compound & system & functional & remark & O 1s core ionization energy (relative to the vacuum level of the surface with no adsorbate, calibrated using one experimental peak) [eV] & O 1s relative binding energy (substrate line set to zero) [eV] & ΔBE_initial(O 1s) vs. substrate peak [eV] & final-state relaxation term in BE(O 1s) − BE(substrate O 1s) [eV] \\
\hline
α-cristobalite SiO2(101) with 4.9 single silanols per nm² & surface O atom (bonded to Si, and to W of the adsorbate; 0.1 Å below the adsorbate-free surface's top heavy atom) beside the adsorbed product of the step O-WF5* + Si2H6 → O-WHF4* + SiH2(SiH3)F (earlier: WF6 binds at O-H and loses F as HF), coverage 0.61 per nm² & r2SCAN ΔSCF on r2SCAN+rVV10 geometries & its lab check passed, but had no case like this; the product may have lower forms & 538.11 & 0.14 & 0.86 & -0.72 \\